First-principles data

crystal & symmetry & system & experiment & functional & remark & mean electron mass [electron masses] \\
\hline
HT-lithium cobalt oxide & - & (11$\bar{2}$0) in-plane biaxial strain of -1% & - & BLYP & - & 1.54 \\
tetragonal Cl4 La3 Lu1 O4 & No. 107 & - & - & PBE & - & 0.96 \\
orthorhombic O4 Si1 Sn1 & No. 47 & under 20 GPa pressure & - & PBE+D3(BJ) & - & 0.29 \\
triclinic O8 Ti3 Zr1 & No. 1 & (001) in-plane biaxial strain of +1% & - & GFN1-xTB (tight binding) & doubtful: it relaxed to a cell whose proportions differ from the given one's by over 8% & 5.84 \\
Sb2Te3 & Pnma & +2.4% uniaxial strain along [001] & - & optB88-vdW & - & 0.22 \\
GeSiO4 & C2221 & +2% uniaxial strain along [001], other dimensions held & - & PBEsol & - & 0.53 \\
rhombohedral Ni3 O6 S1 & No. 146 & - & - & PBEsol & not the ground state & 3.49 \\
tetragonal Ca1 Cd1 F4 & No. 123 & - & - & LDA & - & 0.49 \\
indium(I) iodide & - & 2D slab & - & LDA & - & 0.21 \\
B3 aluminum antimonide & - & uniaxially strained by -1% along [111] & unstrained AlSb (F-43m): electron mass 0.39 m_e (300 K) & PBE+D3 & doubtful: the k-points may have missed a band edge, or a crossing of bands & 0.17 \\
tetragonal S4 Te1 Zn5 & No. 119 & - & - & r2SCAN & - & 0.19 \\
orthorhombic In1 N8 Sc5 Y2 & No. 21 & - & - & SCAN & - & 0.30 \\
monoclinic Al1 In3 N4 & No. 6 & +1.5% equibiaxial strain in (100), other strain components zero & - & r²SCAN+D4 & - & 0.10 \\
orthorhombic C1 O6 Si2 & No. 21 & - & - & SCAN & - & 0.54 \\
monoclinic Al1 Cu4 In3 O8 & No. 10 & uniaxially strained by +0.5% along [001] & - & r2SCAN & - & 0.51 \\
monoclinic O9 Pb3 Ti2 Zr1 & No. 6 & (001) in-plane biaxial strain of +2.4% & - & PBEsol & doubtful & 1.01 \\
orthorhombic F6 Hg2 Mg2 O1 & No. 59 & - & - & PBE+D3(BJ) & - & 0.52 \\
orthorhombic yttrium orthoaluminate & No. 74 & uniaxially strained by -0.75% along [001] & - & PBEsol & - & 0.77 \\
tetragonal Ba4 Hf2 O12 Ti1 Zr1 & No. 107 & - & - & PBEsol & - & 0.68 \\
CsLiTa2O6 & Fm-3m & - & - & PBEsol & - & 0.39 \\
GeSi4C5 & P3m1 & - & - & PBE & - & 0.37 \\
tetragonal Be2 S1 Te1 & No. 115 & - & - & PBE & - & 0.35 \\
rhombohedral La2 O6 Pb1 Ti1 & No. 148 & - & - & LDA & doubtful & 2.71 \\
TiGeSi2O8 & P3m1 & at 5 GPa & - & PBEsol+U & - & 1.04 \\
MgZn3O4 & P3m1 & - & - & PBEsol & - & 0.20 \\
tetragonal O4 Pb3 Zn1 & No. 99 & uniaxially strained by +1% along [100] & - & r²SCAN+rVV10 & - & 0.45 \\
orthorhombic Al1 N3 Sc1 Y1 & No. 44 & - & - & r2SCAN & doubtful & 0.32 \\
tetragonal As1 Ga1 In1 P1 & No. 115 & - & - & PBEsol & - & 0.03 \\
trigonal Ga1 In1 O6 Sc2 & No. 164 & (0001) in-plane biaxial strain of +0.8% & - & PBEsol & - & 0.29 \\
monoclinic S1 Se6 Te1 W4 & No. 8 & -2.25% equibiaxial strain in (100), other strain components zero & - & optB88-vdW & doubtful & 0.45 \\
monoclinic Ge1 N8 Si2 Sn3 & No. 6 & uniaxially strained by -1.5% along [010] & - & PBE & - & 0.24 \\
cubic perovskite strontium zirconate & - & - & - & AM05 & - & 0.49 \\